* Fe2CoNi (P4/mmm): LDA magnetic moment per atom 1.9 μB/atom
* trigonal Fe6SnPb2Si3 (P3m1), using the Fe6SnGe2Si3 cell parameters: PBE magnetic moment per atom 0.5 μB/atom
* double perovskite barium nickel tungstate: r2SCAN magnetic moment per atom 0.0 μB/atom
* orthorhombic NbMoV2O8 (Pmmm): PBE magnetic moment per atom 0.3 μB/atom
* triclinic Cr3Te2O10 (P-1): r2SCAN magnetic moment per atom 0.4 μB/atom
* perovskite CaCrO3: r2SCAN magnetic moment per atom 0.4 μB/atom
* westerveldite (iron arsenide), ε_biax = -1.5% in the (100) plane: PBEsol magnetic moment per atom 0.0 μB/atom
* hexagonal BaPbV2Se6 (P-6m2), P = 6 GPa: PBE magnetic moment per atom 0.1 μB/atom